According to HISS, N_O in HfZrO4 [Pc] (on the O site with 2 Hf + 2 Zr neighbours at a mean 2.19 Å, net spin 0 μB at charge +7 and 1 μB at charge +6, in a metastable form at charge +6) (remark: it has rearranged away from the named sites; one charge is never the lowest (negative U); an unsure charge correction; a lower structure may be missing; the host also self-traps holes; such values missed their lab check) has a 0 K emission peak width (FWHM) for capture of a VBM hole by the +6 charge state of 0.57 eV. According to DD-r2SCAN, the (N_i + Ge_Ga) complex in wurtzite GaN (net spin 2 μB at charge +2 and 1 μB at charge +1) (remark: the pair isn't bound at some charges; such values missed their lab check) has a photoluminescence linewidth at 0 K for recombination of a conduction-band electron with the defect in charge state +2 of 0.51 eV and a 0 K emission peak width (FWHM) for capture of a VBM hole by the +1 charge state of 0.48 eV.